Calculations on the reaction [C6H6N]* + InMe3 → Me* + [C6H6N]InMe2 (InMe3 = trimethylindium) at a full inhibitor layer of aniline (bound by aniline + OH* → C6H6N* + H2O; 4.5 per nm²) on amorphous Al2O3 with 7.2 OH per nm² (1.11 nm² cell, gas at 10 Pa) with transition-state theory on r2SCAN+rVV10 (remark: not checked against measurements; one patch of a glass that a learned potential made; the slab has a lower form; with estimated vibrations) yield a log10 of the net rate per site in s⁻¹ at 150 °C, ignoring competing reactions of -22.1, a log10 of the net rate per site in s⁻¹ at 250 °C, ignoring competing reactions of -18.5 and a log10 of the net rate per site in s⁻¹ at 350 °C, ignoring competing reactions of -16.0.

With transition-state theory on optB88-vdW//r2SCAN+rVV10, we obtain for the reaction O-[C3H9Si]* + Hf(NMe2)4 → O-Hf(NMe2)3* + [C3H9Si]NMe2 (Hf(NMe2)4 = tetrakis(dimethylamido)hafnium) at a full inhibitor layer of (dimethylamino)trimethylsilane (bound by SiMe3(NMe2) + H* → SiC3H9* + C2H7N; 3.4 per nm²) on Si(100)-(2×1), with one OH and one H on each dimer, and every OH on the same side of the row (1.18 nm² cell, gas at 10 Pa) (remark: not checked against measurements; from a constrained structure, not a true saddle; with estimated vibrations) an Arrhenius activation energy of the surface reaction starting from the adsorbed state at 250 °C of 4.50 eV, a log10 of the rate constant from the adsorbed state in s⁻¹ at 250 °C of -33.4 and a log10 γ (γ = reaction probability per collision) at 250 °C of -45.9.

Calculations on the reaction Hf(NMe2)4 → HfC8H24N4(H)* (in which the surface's O-H bond parts, with what it took from the surface in brackets; Hf(NMe2)4 = tetrakis(dimethylamido)hafnium) at a full inhibitor layer of p-toluidine (bound by toluidine + OH* → C7H8N* + H2O; 4.2 per nm²), less one molecule per cell, on a-HfO₂ with a surface OH coverage of 6.7 per nm² (surface cell area 1.19 nm²) with r2SCAN+rVV10 (remark: one patch of a glass that a learned potential made) yield a Bader atomic charge of the O atom taking part in the reaction, at the transition state of -1.32 e, a Bader atomic charge of the H atom taking part in the reaction, at the transition state of 0.58 e and a Bader atomic charge of the N atom taking part in the reaction, at the transition state of -1.22 e.

Calculations on the reaction [C2H5O]* + MoCl5 → Cl* + [C2H5O]MoCl4 at a full inhibitor layer of ethanol (bound by EtOH + OH* → C2H5O* + H2O; 4.5 per nm²), less one molecule per cell, on hydroxylated monoclinic ZrO2(-111), with 4.5 bridging OH per nm² (1.33 nm² cell) with r2SCAN+rVV10 (remark: not checked against measurements; in the adsorbed product the ligand only bridges to the surface) yield a final-state energy with products adsorbed, relative to reactants at infinite separation of -2.15 eV.